First-principles data

Hf2Zr2CN3 [Cmmm]; MACE-MPA-0 (machine-learned potential); E_f: -1.62 eV/atom
ordered RuAl2.25In0.75 [P2/m]; PET-OMAD-S (machine-learned potential); E_f: -0.35 eV/atom
CaRuAl2 [P4/mmm]; optB88-vdW; E_f: -0.48 eV/atom
Sr2Ca2As2S [I4/mmm]; PET-OMat-S (machine-learned potential); E_f: -1.29 eV/atom
tin disulfide [P2_1]; HSE06; E_f: -0.30 eV/atom; vs experimental value: SnS2 (P-3m1): formation enthalpy -167 kJ/mol (298 K)
Sr2SeH2 [P-3m1]; LDA; E_f: -1.22 eV/atom
Pt6Ge2S [P-62m]; PBEsol; E_f: -0.17 eV/atom
TiHfGa6 [P4/mmm]; LDA; E_f: -0.40 eV/atom